First-principles data

A neutral Ni monovacancy (V_Ni) (next to 4 Al and 8 Pt) in Pt4Ni3Al2 in C2/m (36-atom cell) was studied in r2SCAN, where its mean radial shift ⟨Δr⟩ of the defect's first neighbours (negative if inward) equals -0.025 angstrom and its maximum host-atom displacement equals 0.062 angstrom.

The (11-20) surface plane of AlTiSiN in P6_3mc (7.1 Å film) was studied in SOGGA (remark: doubtful: the cells may differ in a second way, such as a distortion that only some of them made, so their differences needn't come from the stated change), where its mean density of states in a window of roughly ±0.2 eV centred on EF equals 0.478 states/eV per atom.

In substituting for Pd in PdTe5 in P2/m (1 in 4) was studied in r²SCAN+rVV10 (remark: doubtful: it includes the strain energy of another functional's geometry), where its substitution energy E_sub equals 0.41 eV.

Within r²SCAN+SOC, Sc3Au2Al3Zn in Cm is found to have a mean density of states in a window of roughly ±0.4 eV centred on EF of 0.507 states/eV per atom.

Ga3Al2P2Sb3 in Cm was studied in PET-OMat-S (machine-learned potential) (remark: without LO-TO splitting), where its ω_max(Γ) equals 392 1/cm.

Within LDA, a neutral Te monovacancy (V_Te) (site 6 of 6) in Mg2CdZn3Te6 in P1 (24-atom cell) is found to have a theoretical largest spacing between adjacent energy levels near the Fermi level of 1.330 eV and a theoretical E_LUMO − E_HOMO of 1.330 eV.

SrAg2SnS4 in I222 was studied in AM05, where its E_form equals -0.72 eV/atom.

The (110) surface plane of RhCo4Ga5 in P4/mmm (4.1 Å film) was studied in HISS, where its mean density of states in a window of roughly ±0.2 eV centred on EF equals 0.167 states/eV per atom, its spin polarization P close to the Fermi level equals 19.21 % and its largest atomic spin magnetic moment equals 1.922 μ_B.

Within MACE-MPA-0 (machine-learned potential), Ag5Cu4 in I4/mmm is found to have a lowest Γ-point phonon frequency excluding acoustic modes (imaginary reported as negative) of 44.69 1/cm.

AlSnS2 in R-3m was studied in HSE06 (remark: doubtful: it includes the strain energy of another functional's geometry), where its E_form equals -0.80 eV/atom.

Within PBEsol, an As-on-Al substitution (As_Al) in calcium titanate-type magnesium aluminium oxide (1 in 20) is found to have a substitution energy E_sub of 6.55 eV.

A neutral P monovacancy (V_P) (site 1 of 2) in In3PAsSb in P-4m2 (24-atom cell) was studied in LDA (remark: doubtful), where its total magnetization of the cell equals 0.000 μ_B and its largest atomic spin magnetic moment equals 0.000 μ_B.